DFT results

formula & space group & case & theory & remark & result \\
\hline
CuCdVO$_{4}$ & Cmcm, #63 & neutral O vacancy defect, O-rich growth conditions & r2SCAN & - & defect formation energy 4.2 eV \\
KAgIn & P2$_{1}$/m, #11 & - & r2SCAN & - & volume per atom 32 Å3/atom \\
BaMg2Sb2 & P-3m1 & - & G0W0 from r2SCAN & - & calculated G0W0 band gap 1.72 eV \\
Y$_{5}$Sn$_{4}$ & Cmce, #64 & - & r2SCAN & - & E$_{form}$ -0.9 eV/atom \\
(411)-oriented Ti$_{2}$Mo$_{3}$Si$_{3}$ surface & I4/m, #87 & - & r2SCAN & - & workfunction 4.2 eV \\
(100)-oriented HfSnO$_{4}$ surface & Cmmm, #65 & - & r2SCAN & with the H2O split & ΔE$_{ads}$(H$_{2}$O) at a metal/metalloid cation site -1.80 eV; adsorption energy difference (H$_{2}$O minus NH$_{3}$) at a metal or metalloid cation site -0.14 eV \\
chalcopyrite-type CuPN$_{2}$ & - & - & rev-vdW-DF2 & - & E$_{form}$ -0.2 eV/atom \\
KSn(SO$_{4}$)F & P$\bar{1}$, #2 & - & r2SCAN+rVV10 & - & vertical energy gap from the conduction band edge to the next band up 0.36 eV; smallest separation ΔE$_{min}$ to the next band for near-edge hole states 1.13 eV; smallest principal effective mass of holes 0.78 m0; maximum eigenvalue of the hole effective-mass tensor 3.63 m0; splitting between the spin-up and spin-down valence band maxima 0.00 eV; VB1–VB2 splitting at the VBM 1.30 eV \\
SnAs$_{2}$ & Pa$\bar{3}$, #205 & - & r2SCAN+rVV10 & - & degree of elongation of the equilibrium particle shape 1; flatness of the equilibrium crystal shape 1; proportion of the equilibrium particle surface occupied by the dominant facet type 54 %; weighted surface energy of the Wulff shape 0.509 J m-2; formation energy at a particle size of 5 nm 0.049 eV/atom; sphericity of the equilibrium crystal shape 0.93 \\
Sb3AsTe6 & P21/m & (001) surface & r2SCAN+D4 & - & surface energy γ 0.2 J m-2 \\
Dy$_{5}$AsS$_{5}$ & C2/m, #12 & - & r2SCAN & - & E$_{form}$ -2.3 eV/atom \\
Sc$_{2}$TiN$_{3}$ & I4/mmm, #139 & - & r2SCAN & - & degree of elongation of the equilibrium particle shape 1; flatness of the equilibrium crystal shape 1.023; proportion of the equilibrium particle surface occupied by the dominant facet type 66 %; weighted surface energy of the Wulff shape 1.31 J m-2; formation energy at a particle size of 5 nm -1.953 eV/atom; sphericity of the equilibrium crystal shape 0.81 \\
Ruddlesden–Popper Cs$_{3}$Pb$_{2}$Br$_{7}$ & - & - & HSE06 & - & calculated bandgap energy 2.6 eV \\
(20$\bar{1}$)-oriented Fe$_{11}$O$_{12}$ surface & P$\bar{1}$, #2 & - & r2SCAN+U+rVV10 & - & IP 4.1 eV \\
Sc$_{2}$ZrN & Immm, #71 & - & r2SCAN & - & E$_{form}$ -1.0 eV/atom \\
KInCr$_{2}$O$_{8}$ & R$\bar{3}$, #148 & - & r2SCAN+rVV10, averaged at 300 K & - & mean hole effective mass m$_{h}$* 6.79 m0 \\
Fe2Ga2Se5 & C2/m & - & r2SCAN+rVV10 & - & shear elastic modulus 21 GPa; modulus of elasticity 53 GPa \\
Ho8Cr7TaO32 & I-42m & - & r2SCAN+U & - & ρ$_{calc}$ 6.26 g/cm³; E$_{hull}$ (compound itself excluded from the hull) 21 meV per atom \\
(101)-oriented Ta$_{5}$Ge$_{3}$ surface & I4/mcm, #140 & - & r2SCAN+rVV10 & - & surface energy γ 2.7 J m-2 \\
ScPtGe & Pnma, #62 & - & r2SCAN+rVV10 & - & volume per atom 17 Å3/atom \\
Ba$_{5}$Pa$_{3}$Te$_{12}$ & P$\bar{6}$2m, #189 & - & r2SCAN & - & ρ$_{calc}$ 6.02 g/cm³; E$_{hull}$ (compound itself excluded from the hull) -18 meV per atom; E$_{coh}$ per atom 4.42 eV/atom; density of states at the Fermi level 0.34 per eV per atom \\
Mg3TeO6 & R-3 & - & HSE06 & - & calculated direct band gap 5.42 eV \\
(101)-oriented Cu$_{6}$ZnGa$_{3}$ surface & P2$_{1}$/m, #11 & - & the study of adsorption in BEEF-vdW (on RPBE's structures) & - & BEEF-vdW error estimate for E$_{ads}$(S) 0.18 eV \\
MgInAlTe4 & I-4 & - & r2SCAN+rVV10 & - & compression modulus 30 GPa \\
Ca$_{2}$LaSnN & P4/mmm, #123 & - & HSE06 & - & calculated bandgap energy 0.0 eV \\
Sc$_{2}$SnO & Pnma, #62 & - & r2SCAN+rVV10 & - & calculated bandgap energy 0.0 eV \\
wurtz-stannite Cu$_{2}$CdSiSe$_{4}$ & - & - & HSE06 & - & HSE06 hole complexity factor 0.9; HSE06 hole effective mass along the lightest direction 0.41 m0; maximum effective mass of holes over all directions with the HSE06 hybrid functional 1.37 m0; smallest HSE06-calculated vertical energy distance from the hole band to the next band near the VB edge 0.05 eV; assured HSE06 complexity factor for holes 0.9; assured valence-band density of states effective mass at the HSE06 level 0.70 m0 \\
MgHfO$_{3}$ & R3c, #161 & - & HSE06 & - & total magnetic moment per atom 0.0 μB per atom \\
(10$\bar{1}$0)-oriented Nb$_{2}$SnB surface & P6$_{3}$/mmc, #194 & - & r2SCAN & - & workfunction 4.1 eV \\
Sc$_{2}$Zn$_{3}$Ga$_{3}$ & Pmmm, #47 & interstitial Si atom & r2SCAN & with one Zn atom pushed out of its site, with the framework broken & binding energy for single-Si insertion 0.12 eV \\
PtCd$_{2}$In & P6$_{3}$/mmc, #194 & - & RPBE & on (10−12) & areal double-layer capacitance C$_{dl}$ from DFT-RPBE 18.4 μF/cm²; potential of zero charge (RPBE) -0.86 V \\
WAl$_{35}$As$_{18}$P$_{18}$ & Pm, #6 & - & r2SCANh & - & volume per atom 22 Å3/atom \\